{"compound": "alpha-titanium trichloride", "measured": "formation enthalpy = -714.2 kJ/mol, or -1.851 eV/atom (D0_5, 298 K)", "method": "rev-vdW-DF2", "formation energy [eV/atom]": -1.79}
{"compound": "MnFe₅", "space_group": "C2/m", "method": "DFT-PBEsol", "formation energy [eV/atom]": 0.04}
{"compound": "Zr₂TiSnS₅Se₃", "system": "2D sheet", "method": "DFT-PBE", "remark": "doubtful: it includes the strain energy of another functional's geometry", "formation energy [eV/atom]": -1.09}
{"compound": "Hf₅TiN₆", "space_group": "P4/mmm", "method": "DFT-PBEsol", "formation energy [eV/atom]": -1.96}
{"compound": "tungsten dioxydibromide", "space_group": "Pmma", "system": "2D sheet, number of layers: 1", "method": "rev-vdW-DF2", "formation energy [eV/atom]": -1.61}
{"compound": "HfSnS₂Se₂", "space_group": "Pm", "system": "2D sheet, number of layers: 1", "method": "DFT-r2SCAN", "remark": "doubtful: it includes the strain energy of another functional's geometry", "formation energy [eV/atom]": -1.00}
{"compound": "ordered PtGe₀.₁₂₅Si₀.₈₇₅", "space_group": "Pm", "method": "DFT-r2SCAN", "formation energy [eV/atom]": -0.66}
{"compound": "ThRh₂Si₂", "space_group": "I4/mmm", "method": "DFT-PBEsol", "formation energy [eV/atom]": -1.14}
{"compound": "δ′-LiAl₃", "method": "PET-OMat-S (machine-learned potential)", "formation energy [eV/atom]": -0.09}
{"compound": "K₂Au₂GeSe₄", "space_group": "Fddd", "method": "DFT-r2SCAN", "remark": "doubtful: it includes the strain energy of another functional's geometry", "formation energy [eV/atom]": -0.73}
{"compound": "ordered Mo₀.₅W₀.₅O₃", "space_group": "P4mm", "method": "DFT-PBE", "formation energy [eV/atom]": -2.05}
{"compound": "Ge2Sb2Se3S2", "space_group": "Cm", "method": "MACE-MPA-0 (machine-learned potential)", "formation energy [eV/atom]": -0.20}
{"compound": "PtPdGeSi", "space_group": "P2₁/m", "method": "DFT-PBEsol", "remark": "doubtful: it includes the strain energy of another functional's geometry", "formation energy [eV/atom]": -0.56}
{"compound": "ordered BiSbS₁.₅Te₁.₅", "space_group": "Cm", "method": "PBE+D3(BJ)", "formation energy [eV/atom]": -0.26}
{"compound": "Pt₂PBr", "space_group": "R3m", "system": "2D sheet, number of layers: 1", "method": "PET-OMAD-S (machine-learned potential)", "remark": "doubtful: it includes the strain energy of another functional's geometry", "formation energy [eV/atom]": -0.20}
{"compound": "La2Ni5Cu5", "space_group": "Amm2", "method": "optB88-vdW", "remark": "doubtful: it includes the strain energy of another functional's geometry", "formation energy [eV/atom]": -0.29}
{"compound": "indium monoselenide", "space_group": "R3m", "system": "2D sheet, number of layers: 1", "method": "DFT (LDA)", "formation energy [eV/atom]": -0.46}
{"compound": "Ag3Cu2Cl5", "space_group": "C2/m", "method": "DFT-PBEsol", "formation energy [eV/atom]": -0.40}
{"compound": "ordered TaAs₀.₅P₀.₅", "space_group": "Imm2", "method": "DFT-PBEsol", "formation energy [eV/atom]": -0.80}
{"compound": "ordered Ge₀.₅Si₀.₅O₂", "space_group": "C222₁", "method": "DFT (LDA)", "formation energy [eV/atom]": -2.44}
{"compound": "ordered Cd₀.₅Zn₀.₅Te₀.₇₅Se₀.₂₅", "space_group": "R3m", "method": "DFT-PBE", "remark": "doubtful: it includes the strain energy of another functional's geometry", "formation energy [eV/atom]": -0.49}
{"compound": "Li₃AgAuF₅", "space_group": "Imm2", "method": "DFT-PBE", "remark": "doubtful: it includes the strain energy of another functional's geometry", "formation energy [eV/atom]": -2.18}
{"compound": "ZnSiSb₂", "space_group": "P3m1", "method": "PET-OMat-S (machine-learned potential)", "formation energy [eV/atom]": 0.11}
{"compound": "Sr₃HfNb₂O₉", "space_group": "Cmmm", "method": "MACE-MPA-0 (machine-learned potential)", "formation energy [eV/atom]": -3.09}